Calculated properties

SiHMe3 adsorbed on a free monolayer of WS2, coverage 0.72 per nm², intact by r²SCAN+rVV10 => shortest nonbonded distance from adsorbate H to surface S 3.00 Å